DFT results

LDA (Quantum ESPRESSO, on a learned potential's structure) run on Σ27(552) molybdenum grain boundary with sulfur occupying interstice 1 finished: segregation energy per point defect = -2.40 eV, specific grain-boundary energy = 1.15 J/m2
PET-MAD (a learned potential) run on Cu Σ5(210) GB with B and H interstitials at sites 1 and 2, respectively finished: segregation energy per point defect = -0.61 eV, specific grain-boundary energy = -0.397 J/m2, grain boundary excess volume = 0.765 Å
r2SCAN (our DFT code, relaxing) run on Cu Σ9(221) GB with two C interstitials (sites 1 and 2) and one substitutional C atom (large-volume site) finished: segregation energy per point defect = -1.40 eV, specific grain-boundary energy = -2.63 J/m2, grain boundary excess volume = 1.06 Å
PET-MAD (a learned potential) run on (10-14) grain boundary in Ru with interstitial C at site 1 finished: segregation energy per point defect = -1.26 eV, grain boundary excess volume = 0.354 Å
PET-MAD (a learned potential) run on a Σ27(115) grain boundary in Cu with S for its roomy atom finished: segregation energy per point defect = 0.0173 eV, specific grain-boundary energy = 0.794 J/m2, grain boundary excess volume = 1.25 Å
PET-MAD (a learned potential) run on a Σ13(320) grain boundary in Mo, second form, with C in hole 1 and C in hole 2 finished: segregation energy per point defect = -2.16 eV, specific grain-boundary energy = 0.0273 J/m2, grain boundary excess volume = 0.332 Å
PET-MAD (a learned potential) run on W Σ17(410) GB with interstitial F at site 1 finished: segregation energy per point defect = -4.24 eV, grain boundary excess volume = 0.494 Å
PET-MAD (a learned potential) run on (110) twist grain boundary (Σ = 3) of Mo with O inserted interstitially in cavity 2 finished: segregation energy per point defect = -1.91 eV, specific grain-boundary energy = -0.798 J/m2, grain boundary excess volume = 0.291 Å
PET-MAD (a learned potential) run on (11-24) grain boundary in Ru with a vacancy at the tight site finished: segregation energy per point defect = -1.62 eV, specific grain-boundary energy = 2.01 J/m2, grain boundary excess volume = 0.325 Å
PET-MAD (a learned potential) run on B-doped W Σ5(310) grain boundary (interstitial site 1, 4× cell) finished: segregation energy per point defect = -3.94 eV, grain boundary excess volume = 0.369 Å
PET-MAD (a learned potential) run on Mo Σ13(510) GB + C_i (site 1) + S_Mo (tight site) finished: segregation energy per point defect = -1.75 eV, specific grain-boundary energy = -0.528 J/m2, grain boundary excess volume = 0.790 Å
PET-MAD (a learned potential) run on a Σ19(331) grain boundary in Ir with Cl for its tight atom finished: segregation energy per point defect = -2.86 eV, grain boundary excess volume = 1.42 Å
PET-MAD (a learned potential) run on (10-12) GB in Ru containing B interstitials at sites 1, 2 and 3 finished: segregation energy per point defect = -1.09 eV, grain boundary excess volume = 1.15 Å
PET-OMATPES (a learned potential) run on a Σ5(210) grain boundary in Co with S in hole 1 finished: segregation energy per point defect = -2.13 eV, specific grain-boundary energy = -0.974 J/m2, grain boundary excess volume = 0.799 Å
PET-MAD (a learned potential) run on (10-11) grain boundary in Ru with interstitial O at site 3 finished: segregation energy per point defect = -0.449 eV, grain boundary excess volume = 0.558 Å
PET-MAD (a learned potential) run on (10-14) grain boundary in Ru with O in hole 1 and O in hole 2 and C in hole 3 finished: segregation energy per point defect = -1.16 eV, specific grain-boundary energy = -0.452 J/m2, grain boundary excess volume = 0.906 Å